Computed values

rhombohedral NbV2MoS6 in #146, +0.5% biaxial strain in the (0001) plane | BLYP (remark: doubtful: it relaxed to a cell whose proportions differ from the given one's by over 8%) | magnetic moment 0.3 μB per atom
hexagonal ordered W2Ga0.5Al0.5C in #187 | MACE-MPA-0 (machine-learned potential) | formation energy 0.0 eV per atom